Task: estimate the GGA-PBEsol result for MoSi2-type AlAu₂ (uniaxial strain ∥ [110]: +1.6%, transverse dimensions constant).
Answer: lowest zone-center optical phonon frequency (negative if imaginary) 83.20 cm^-1

Q: What does SevenNet-l3i5 (machine-learned potential) give for SnPdBaSi₂ [#107]?
A: The lowest zone-center optical phonon frequency (negative if imaginary) is 56.53 cm^-1.

Q: What does PET-OMat-S (machine-learned potential) give for Ag₂SrS₂ [#141] (uniaxial strain ∥ [110]: +2%, transverse dimensions constant)?
A: The lowest zone-center optical phonon frequency (negative if imaginary) is 25.29 cm^-1.

Q: What does HSEsol give for Sn₂Au₂La [#139] (lattice fixed to that of LaAu₂Ge₂)?
A: The lowest zone-center optical phonon frequency (negative if imaginary) is -49.11 cm^-1.

Q: What does HSE06 give for Nb₃HfCN₃ [#221]?
A: The lowest zone-center optical phonon frequency (negative if imaginary) is 135.1 cm^-1.

Q: What does GGA-PBEsol give for OsSi₄P₄ [#1]?
A: The lowest zone-center optical phonon frequency (negative if imaginary) is 177.6 cm^-1, the average high-frequency dielectric constant is 15.14 and the directionally averaged long-wavelength refractive index is 3.892.

Task: estimate the r²SCAN+D3(BJ) result for C₅H₃ClN₂O₂ [#1] (P = 4 GPa).
Answer: lowest zone-center optical phonon frequency (negative if imaginary) 80.54 cm^-1

Task: estimate the HISS+SOC result for TiHfPb₂O₆ [#44] (P = 8 GPa).
Answer: lowest zone-center optical phonon frequency (negative if imaginary) 55.08 cm^-1

Q: What does GGA-PBEsol give for InAuPtCa [#160]?
A: The lowest zone-center optical phonon frequency (negative if imaginary) is 51.50 cm^-1.

Task: estimate the GGA-PBEsol result for Al₂InSc₂N₅ [#166].
Answer: lowest zone-center optical phonon frequency (negative if imaginary) 99.44 cm^-1, average high-frequency dielectric constant 8.565, lattice thermal conductivity at 300 K, averaged over x, y and z 10.88 W/mK, lattice thermal conductivity perpendicular to the c axis at 300 K 13.25 W/mK, κ_ph ∥ c at 300 K 6.120 W/mK and lattice thermal conductivity (κ_xx + κ_yy + κ_zz)/3 at 300 K with one isotope per element 10.88 W/mK

Task: estimate the MACE-MPA-0 (machine-learned potential) result for MoMnTa₈ [#2] (P = 5 GPa).
Answer: lowest zone-center optical phonon frequency (negative if imaginary) 102.9 cm^-1

Task: estimate the PET-MAD-S 1.6 (machine-learned potential) result for PbAu₂BaTe₄ [#23] (lattice fixed to that of BaAu₂GeTe₄) (remark: doubtful: it relaxed to a cell whose proportions differ from the given one's by over 8%).
Answer: lowest zone-center optical phonon frequency (negative if imaginary) 13.25 cm^-1

Q: What does HSE06+D3(BJ) give for SnHf₂S₂Se₄ [#156] (ε_[112̄0] = +2%, uniaxial)?
A: The lowest zone-center optical phonon frequency (negative if imaginary) is 21.98 cm^-1.

Q: What does r²SCAN give for CoNiO₂ [#166] (+1.2% equibiaxial strain in (0001))?
A: The lowest zone-center optical phonon frequency (negative if imaginary) is 195.8 cm^-1.

Task: estimate the GGA-PBEsol result for BiTiS₂ [#187] (sheared by +1.8% between the [112̄0] and [0001] axes).
Answer: lowest zone-center optical phonon frequency (negative if imaginary) 40.21 cm^-1

Q: What does HISS give for Al₂Ga₃P₂Sb₃ [#160]?
A: The lowest zone-center optical phonon frequency (negative if imaginary) is 41.06 cm^-1.

Task: estimate the rVV10 result for TaBSe [#166].
Answer: lowest zone-center optical phonon frequency (negative if imaginary) 88.74 cm^-1

Q: What does r²SCAN give for AuAgBa₂Sb₂ [#7] (ε_[100] = +1%, uniaxial)?
A: The lowest zone-center optical phonon frequency (negative if imaginary) is 42.23 cm^-1.

Task: estimate the HSE06 result for LuMg₃ [#225].
Answer: lowest zone-center optical phonon frequency (negative if imaginary) 154.3 cm^-1

Q: What does GGA-PBEsol give for Ti₂SiO [#160]?
A: The lowest zone-center optical phonon frequency (negative if imaginary) is 159.1 cm^-1.

Task: estimate the MACE-MPA-0 (machine-learned potential) result for VCu₂RbS₄ [#40] (sheared by +2.25% between the [100] and [010] axes).
Answer: lowest zone-center optical phonon frequency (negative if imaginary) 37.95 cm^-1

Q: What does r²SCAN+D3(BJ)-ATM give for CuK₄CsO₂Se [#123] (ε_[001] = +0.75%, uniaxial)?
A: The lowest zone-center optical phonon frequency (negative if imaginary) is 52.43 cm^-1, the average high-frequency dielectric constant is 3.206 and the directionally averaged long-wavelength refractive index is 1.790.

Task: estimate the optB88-vdW result for CuCaP [#194].
Answer: lowest zone-center optical phonon frequency (negative if imaginary) 81.11 cm^-1

Q: What does HSE06 give for InAgCl₄ [#82] (lattice fixed to that of NaInCl₄) (remark: doubtful: it relaxed to a cell whose proportions differ from the given one's by over 8%)?
A: The lowest zone-center optical phonon frequency (negative if imaginary) is 25.70 cm^-1.